Simulation summary

formula, system, method, remark, result
Mo((CH3)3CN)2(N(CH3)2)2 adsorbed on Mo(110) precovered with 4.6 CN per nm², simulation cell of 1.75 nm² in the surface plane, optB88-vdW//rev-vdW-DF2, "the same calculation in rev-vdW-DF2 missed its lab check on clean surfaces; the surface itself rearranges; the layer rearranges into a higher form than its reference, and a lower one may exist", E_ads (negative if bound) -2.34 eV; change in adsorption energy relative to the clean surface (positive = weaker binding) 2.34 eV
TiBr4 on an amorphous Al2O3 film surface with [OH] = 7.2 nm⁻², "adsorbed as the whole molecule, 0.90 per square nanometre", r2SCAN+rVV10, "not checked against measurements; partly dissociated, with a bond stretched by over 18%; one small patch, and a learned potential made the glass; the surface is metastable, as it has a lower form; a bond of the surface opens", adsorption energy E_ads (negative = exothermic) -1.71 eV
"RuCp2 adsorbed on Si(100)-(2×1), with one OH and one H on each dimer, and every OH on the same side of the row", "adsorbed as the whole molecule, 0.85 per square nanometre", ωB97M-V//r2SCAN+rVV10, not checked against measurements, adsorption energy E_ads (negative = exothermic) -0.89 eV
SiH3OC(CF3)(CHC(CF3)(O)) adsorbed on Ir(111), -, rev-vdW-DF2, "this method missed its lab check; some starts fell apart, so it may be short-lived", "E_ads (negative if bound) -0.21 eV; formation energy w.r.t. H2O(g), CH4(g), SiH4(g), HF(g) and H2(g) 9.31 eV"
"ZnEt2 adsorbed on fluorinated monoclinic HfO2(-111), with 18.3 F per nm²", "adsorbed as the whole molecule, 0.76 per square nanometre", ωB97M-V//r2SCAN+rVV10, "not checked against measurements; the surface is metastable, as it has a lower form; a bond of the surface opens", adsorption energy E_ads (negative = exothermic) -0.63 eV
"BF3-adsorbed hydroxylated anatase TiO2 (001) surface, 4.7 terminal OH groups/nm²", "adsorbed as the whole molecule, 0.78 per square nanometre", r2SCAN+rVV10, not checked against measurements; the real surface's reconstruction is left out, adsorption energy E_ads (negative = exothermic) -1.00 eV
SiH3Cl adsorbed on bare C54-TiSi2(001), "coverage 0.64 per nm², intact", r2SCAN+rVV10, "not checked against measurements; the thin slab distorts; the surface is metastable, as it has a lower form; at best metastable, as a reacted form is lower in r2SCAN+rVV10", adsorption energy E_ads (negative = exothermic) -1.22 eV
SiH3N(C(CH3)(NCH3))(CH3) adsorbate on Si-terminated NiSi2(111), -, RPBE//rev-vdW-DF2, the same calculation in rev-vdW-DF2 missed its lab check, E_ads (negative if bound) 0.34 eV; formation energy w.r.t. CH4(g) + NH3(g) + SiH4(g) + H2(g) 5.61 eV
ClF3 adsorbed on bare monoclinic ZrO2(-111), "coverage 0.75 per nm², intact", RPBE-D3//r2SCAN+rVV10, "not checked against measurements; at best metastable, as a reacted form is lower in r2SCAN+rVV10", adsorption energy E_ads (negative = exothermic) -1.35 eV
NO adsorbed on the clean Ti(0001) surface, "adsorbed as the whole molecule, 0.84 per square nanometre", rev-vdW-DF2, "the same calculation in r2SCAN+rVV10 missed its lab check; the program warned about an electronic state; at best metastable, as a reacted form is lower in r2SCAN+rVV10", adsorption energy E_ads (negative = exothermic) -5.90 eV
clean beta-phase Si3N4(0001) substrate after HCl adsorption, "adsorbed as the whole molecule, 0.67 per square nanometre", rev-vdW-DF2//r2SCAN+rVV10, "not checked against measurements; the surface is metastable, as it has a lower form; at best metastable, as a reacted form is lower in r2SCAN+rVV10", adsorption energy E_ads (negative = exothermic) -0.67 eV
CO2 on the Al/Sc-terminated (111) surface of Al3Sc, -, RPBE//rev-vdW-DF2, the same calculation in rev-vdW-DF2 missed its lab check, "E_ads (negative if bound) -0.19 eV; formation energy E_f with respect to gaseous H2O, CH4 and H2 1.83 eV"
HN(CH3)2 on the Ni/Si-terminated (111) surface of NiSi, -, rev-vdW-DF2, this method missed its lab check, "E_ads (negative if bound) -1.55 eV; formation energy E_f with respect to gaseous CH4, NH3 and H2 0.34 eV"
"EtOH adsorbed on Si0.5Ge0.5(100)-(2×1), with one H on each dimer atom", "adsorbed as the whole molecule, 0.82 per square nanometre", ωB97M-V//r2SCAN+rVV10, not checked against measurements; one random arrangement of the alloy, adsorption energy E_ads (negative = exothermic) -0.41 eV
clean NiAl(110) with adsorbed H2O, "adsorbed as the whole molecule, 1.08 per square nanometre", RPBE, the same calculation in r2SCAN+rVV10 missed its lab check, adsorption energy E_ads (negative = exothermic) -0.22 eV
Al(CH3)Cl2 adsorbed on W(110), -, r2SCAN+rVV10//rev-vdW-DF2, "the same calculation in rev-vdW-DF2 missed its lab check; some starts fell apart, so it may be short-lived", "E_ads (negative if bound) -2.67 eV; E_f (vs. Al(s), CH4(g), HCl(g), H2(g)) -4.22 eV"
"CH2 on NH-covered TiN(111) (θ = 1 ML NH, next-layer N sites)", "adsorbed as the whole molecule, 1.08 per square nanometre", r2SCAN+rVV10, "not checked against measurements; an idealized termination; at best metastable, as a reacted form is lower in r2SCAN+rVV10", adsorption energy E_ads (negative = exothermic) -2.30 eV
CH3CCH adsorbed on Al/Ir-terminated IrAl(110), -, optB88-vdW//rev-vdW-DF2, the same calculation in rev-vdW-DF2 missed its lab check, E_ads (negative if bound) -2.55 eV; reaction energy of formation from gaseous CH4 and gaseous H2 2.22 eV
"NH3 adsorbed on amorphous Si2N2O with 1.7 NH2, 3.4 OH and 3.4 NH per nm²", "coverage 0.85 per nm², intact", RPBE-D3//r2SCAN+rVV10, "not checked against measurements; one small patch, and a learned potential made the glass; the surface is metastable, as it has a lower form", adsorption energy E_ads (negative = exothermic) -0.67 eV
C2H5 adsorbed on the clean Cu(111) surface, "adsorbed as the whole molecule, 1.14 per square nanometre", vdW-DF2, the same calculation in r2SCAN+rVV10 missed its lab check, adsorption energy E_ads (negative = exothermic) -0.98 eV
SiMe3F adsorbed on bare RuAl(110), "adsorbed as the whole molecule, 1.00 per square nanometre", vdW-DF2, "the same calculation in r2SCAN+rVV10 missed its lab check; at best metastable, as a reacted form is lower in r2SCAN+rVV10", adsorption energy E_ads (negative = exothermic) -0.42 eV
clean InP(110) with adsorbed NH3, "adsorbed as the whole molecule, 0.68 per square nanometre", rev-vdW-DF2//r2SCAN+rVV10, the same calculation in r2SCAN+rVV10 missed its lab check, adsorption energy E_ads (negative = exothermic) -1.11 eV
TiCl4 adsorbate on a clean bixbyite Y2O3(111) slab, "adsorbed as the whole molecule, 0.52 per square nanometre", rev-vdW-DF2//r2SCAN+rVV10, "not checked against measurements; at best metastable, as a reacted form is lower in r2SCAN+rVV10", adsorption energy E_ads (negative = exothermic) -3.26 eV
"adsorption structure of RuO4 on dehydrated a-SiO2 bearing 1.4 free OH nm⁻² and strained, surface-exposed silicon atoms", "adsorbed as the whole molecule, 0.69 per square nanometre", RPA@PBEsol//r2SCAN+rVV10, "not checked against measurements; one small patch, and a learned potential made the glass; the surface is metastable, as it has a lower form", adsorption energy E_ads (negative = exothermic) -0.61 eV